tetragonal TaP (space group I4$_1$md, tetragonal), ε$_{biax}$ = -1.5% in the (100) plane by SCAN → energy difference ΔE with respect to the unstrained lattice 8.028 meV atom⁻¹, average in-plane stress (tensile positive) -5.590 GPa
rhombohedral Sn$_5$S$_2$SeTe$_2$ (space group R$\bar{3}$m, rhombohedral), +1.6% (0001) biaxial strain, out-of-plane dimension fixed by PET-OMAD-S (machine-learned potential) → energy difference ΔE with respect to the unstrained lattice 4.466 meV atom⁻¹, average in-plane stress (tensile positive) 1.629 GPa
monoclinic K$_3$Ag$_2$AuAs$_2$ (space group C2/m, monoclinic), ε$_{biax}$ = -1.2% in the (001) plane by PET-OMat-S (machine-learned potential) → energy difference ΔE with respect to the unstrained lattice 0.871 meV atom⁻¹, average in-plane stress (tensile positive) -0.407 GPa
tetragonal MgPdAu$_6$ (space group I4/mmm, tetragonal), ε$_{biax}$ = -1.6% in the (001) plane by r2SCAN (remark: doubtful) → energy difference ΔE with respect to the unstrained lattice 2.721 meV atom⁻¹
Mg3La3NiPd2 (space group P-62m), -1% biaxial strain in the (10-10) plane by MACE-MPA-0 (machine-learned potential) → energy difference ΔE with respect to the unstrained lattice 1.267 meV atom⁻¹, average in-plane stress (tensile positive) -0.846 GPa
monoclinic GeSi$_7$ (space group Cm, monoclinic), ε$_{biax}$ = -0.8% in the (010) plane by MACE-MPA-0 (machine-learned potential) → energy difference ΔE with respect to the unstrained lattice 1.491 meV atom⁻¹, average in-plane stress (tensile positive) -1.446 GPa
SrWO4 (space group P2/c), -1.5% uniaxial strain along [001] by MACE-MPA-0+D3(BJ) (machine-learned potential) → energy difference ΔE with respect to the unstrained lattice 1.233 meV atom⁻¹, σ$_{uniaxial}$ (tensile > 0) -1.714 GPa
orthorhombic GeH$_3$Cl (space group Cmc2$_1$, orthorhombic), ε$_{biax}$ = +1% in the (001) plane by rVV10 → energy difference ΔE with respect to the unstrained lattice 0.153 meV atom⁻¹, average in-plane stress (tensile positive) 0.155 GPa